Simulation summary

DFT (r2SCAN) gives Sc5RuAu4 [P4/mmm] a NN Sc–Ru separation of 2.79 Å and a NN Sc–Au separation of 2.91 Å.

hybrid DFT (HSE06) predicts that MnZrNbO6 [#102] has a calculated Eg (direct) of 2.89 eV.

DFT (r2SCAN) predicts that LaPtGa [#187] has a reflectance at 450 nm of 46 %, a reflectance at 550 nm of 47 %, a reflectance at 633 nm of 61 % and a reflectance at 650 nm of 61 %.

DFT (r2SCAN) gives Pd3Te2 [#155] an abs. cross section per particle volume (small sphere in water, 400–700 nm) of 26 μm²/μm³ and an abs. cross section per particle volume (small sphere in water, 700–1350 nm) of 5.4 μm²/μm³.

r2SCAN+U shifted to the HSE06 gap gives Cu3TiO4 [#10] a refractive index in the long-wavelength limit of 2.55, a high-frequency relative permittivity of 6.52, a refractive index at 589 nm of 2.97, a Δn(λ → ∞) of 0.259, a birefringence (λ = 589 nm) of 0.455 and a direct absorption onset at α = 1 μm⁻¹ of 2.16 eV.

DFT (r2SCAN) gives PtGa2Al6 [Immm] a stiffness coefficient c44 of 63.3 GPa, a stiffness coefficient c55 of 29.5 GPa and a stiffness coefficient c66 of 68.7 GPa.

DFT (r2SCAN) gives Co2PdPt8 [#12] a Co 3d projected DOS at the Fermi level (states/eV per Co atom) of 1.01, a Pd 4d projected DOS at the Fermi level (states/eV per Pd atom) of 0.87 and a Pt 5d projected DOS at the Fermi level (states/eV per Pt atom) of 0.82.

r2SCAN+rVV10 predicts that Ba3SiN3 [#64] has a density of electronic states at εF of 0.17 per eV per atom.

hybrid DFT (HSE06) gives Li4MnIrO6 [#5] a calculated Eg (direct) of 1.61 eV.

r2SCAN+U+rVV10 gives FeGa2Cl6 [#15] a n(Fe 3d) per atom summed over filled states of 6.2, an iron 3d band centre (filled states only, valence band top at zero) of -3.43 eV, a n(Ga 4s) per atom summed over filled states of 0.9, a gallium 4s band centre (filled states only, valence band top at zero) of -6.72 eV, a n(Ga 4p) per atom summed over filled states of 1.5 and a n(Cl 3p) per atom summed over filled states of 5.4.

DFT (r2SCAN) gives rhombohedral KNbO3 [R3m] a hole effective mass mh* in the (001) plane of 2.0 m_0 and a hole effective mass along c of 2.0 m_0.

DFT (r2SCAN) predicts that SmRhSn [#189] has a principal EFG component Vzz at the Sn site of -5.44 ×10²¹ V/m² and an asymmetry parameter of the electric field gradient at Sn of 0.47.